{"formula": "Ir2TiMgSb2", "sg": "I-42d, No. 122", "xc": "r2SCAN", "volume per atom [Å3/atom]": 19.7}
{"formula": "GaCuSiSe4", "sg": "I-4, No. 82", "xc": "r2SCAN+rVV10", "magnetization M [Bohr magnetons per atom]": 0.00}
{"formula": "Mo12Ru6SnSe24", "sg": "P-1, No. 2", "xc": "r2SCAN+rVV10", "crystallographic density Dx [g/cc]": 6.92}
{"formula": "tetragonal Pb2CsCl5", "case": "hydrogen interstitial defect (H_i)", "xc": "r2SCAN, against HSE06's band edges", "depth of the hydrogen interstitial donor level below the conduction band edge [eV]": 1.87, "acceptor level above the VBM [eV]": 2.96, "ionization energy of the deepest defect level, measured from the nearer band edge [eV]": 1.87}
{"formula": "Ni2ErP2", "sg": "I4/mmm, No. 139", "xc": "r2SCAN", "remark": "4f moments left out", "magnetization M [Bohr magnetons per atom]": 0.00}
{"formula": "LiTi2S4", "sg": "P-3m1", "xc": "vdW-DF-cx", "volume per atom [Å3/atom]": 16.7}
{"formula": "Ag2CdGa2S5", "sg": "P21", "xc": "r2SCAN", "formation energy per atom [eV/atom]": -0.66}
{"formula": "Rb2ZrF6", "sg": "Cmcm", "xc": "r2SCAN", "formation energy per atom [eV/atom]": -3.68}
{"formula": "disodium hexafluorozirconate (Na2ZrF6)", "sg": "Immm, No. 71", "xc": "r2SCAN", "crystallographic density Dx [g/cc]": 3.74, "decomposition energy (negative if stable) [meV/atom]": 39, "energy of cohesion [eV/atom]": 5.06}
{"formula": "neodymium orthovanadate (NdVO4)", "sg": "I4_1/amd, No. 141", "xc": "PBEsol", "formation energy per atom [eV/atom]": -3.04}
{"formula": "doped Ga4As3P layer (d = 0.95 µm, N = 1·10¹⁵ cm⁻³)", "xc": "VASP (mBJ)", "reverse bias at breakdown [V]": 38.8, "electron drift velocity at breakdown [10⁷ cm/s]": 0.536, "field for a hole ionization rate of 10⁴ cm⁻¹ [MV/cm]": 0.407}
{"formula": "SrLi2O2", "sg": "P-3m1, No. 164", "xc": "r2SCAN", "magnetization M [Bohr magnetons per atom]": 0.00}
{"formula": "Ga2BaTe4", "sg": "P4/nbm, No. 125", "xc": "r2SCAN+rVV10", "magnetization M [Bohr magnetons per atom]": 0.00}
{"formula": "NdAuO2", "sg": "P63/mmc", "xc": "a learned potential, on slabs that it relaxed and DFT didn't", "area-weighted surface energy of the Wulff shape (MLIP-relaxed slabs, no DFT relaxation) [J m⁻²]": 0.96, "relative area of the predominant {hkl} family on the equilibrium crystal shape (ECS), from MLIP-optimized slabs without DFT reoptimization [%]": 49, "Wulff shape flatness (MLIP-relaxed slabs, no DFT relaxation)": 1, "elongation of the equilibrium crystal shape from slabs relaxed with a machine-learned potential rather than DFT": 1.91, "sphericity Ψ of the Wulff construction from slabs optimized with a machine-learned interatomic potential and not with DFT": 0.88}
{"formula": "PaNaO3", "sg": "R-3, No. 148", "xc": "r2SCAN+rVV10", "volume per atom [Å3/atom]": 15.3}
{"formula": "V3Mg4NaO12", "sg": "I-42d, No. 122", "xc": "r2SCAN", "magnetization M [Bohr magnetons per atom]": 0.00}
{"formula": "Ta2N3F", "sg": "C2/m", "xc": "r2SCAN", "formation energy per atom [eV/atom]": -1.66}
{"formula": "zinc-doped AlSb containing 33 mol% AlAs, with a dopant concentration of 10^18.2 cm⁻³, grown at 750 °C and anion share 0.5", "xc": "HSE (33% exact exchange) with PBEsol spin-orbit shift", "acceptor ionization energy [eV]": 0.0572}
{"formula": "SrInIO6", "sg": "P312", "xc": "HSE06+D3", "magnetization M [Bohr magnetons per atom]": 0.00}
{"formula": "CoBaN", "sg": "Cmcm, No. 63", "xc": "r2SCAN+rVV10", "crystallographic density Dx [g/cc]": 5.61, "energy of cohesion [eV/atom]": 4.55, "total DOS at the Fermi energy [per eV per atom]": 0.28}
{"formula": "Cd2HfB", "sg": "P-3m1, No. 164", "xc": "r2SCAN, with faces that a learned potential relaxed and DFT didn't", "E_form of a 5 nm particle from MLFF-relaxed slabs not re-relaxed in DFT [eV/atom]": -0.229}
{"formula": "Sn impurity in Ag at 265 °C", "xc": "Our DFT code (LDA)", "impurity relaxation volume [Å³]": 5.85, "attempt rate [THz]": 2.29, "Arrhenius activation energy of the solute diffusivity [eV]": 1.66, "log₁₀ solute diffusivity (cm²/s)": -17.45}
{"formula": "3R-copper(I) aluminate", "case": "(01-12)-oriented surface", "xc": "r2SCAN", "ionisation energy [eV]": 4.76}
{"formula": "KSi(CN2)N", "sg": "Pca21", "xc": "r2SCAN", "magnetization M [Bohr magnetons per atom]": 0.00}
{"formula": "K2CsBN2", "sg": "I4/mmm, No. 139", "xc": "r2SCAN", "magnetization M [Bohr magnetons per atom]": 0.00}
{"formula": "crystal of AlSb grown under hydrogen at 10^−2.5 bar, anion share 0.5 and a temperature of 525 °C, with zinc doping of 10^18.9 per cm³", "xc": "Our DFT code (r2SCAN)", "base-10 logarithm of the hole concentration per cm³": 18.90, "common logarithm of the solubility per cubic centimeter": 19.99, "dopant supersaturation [eV]": -0.380}
{"formula": "Al2NpSi2", "sg": "P-3m1, No. 164", "case": "(11-20)-oriented surface", "xc": "RPBE", "adsorption energy of atomic hydrogen at the GGA-RPBE level [eV]": -0.75}
{"formula": "HfAlCuSe4", "sg": "I-4, No. 82", "xc": "r2SCAN+rVV10", "calculated VBM–CBM gap [eV]": 1.24}
{"formula": "RuBaGe", "sg": "Cmcm, No. 63", "xc": "r2SCAN", "volume per atom [Å3/atom]": 31.1}
{"formula": "NaCl-type lanthanum monosulphide", "observed": "formation enthalpy = -464.42 kJ/mol (298 K)", "xc": "r2SCAN", "formation energy per atom [eV/atom]": -2.44}
{"formula": "MgTe with 10^17.62 lithium dopant atoms per cubic centimetre, synthesized at 1000 °C with the anion share set to 0.31", "xc": "VASP (PBEsol)", "common logarithm of the solubility per cubic centimeter": 21.48, "dopant supersaturation [eV]": -0.780}
{"formula": "RbAlMo2O8", "sg": "R-3", "xc": "r2SCAN", "magnetization M [Bohr magnetons per atom]": 0.00}